Simulation summary

crystal, space group, case, method, result
FeTi2Si2, P4/mbm, +1.5% biaxial strain in the (100) plane, PBEsol+SOC, net magnetic moment μ 0.1 μ_B/atom
Ge₂Si₁₁C, Imm2, -, PET-OMat-S (machine-learned potential), cell volume per atom 19 A^3/atom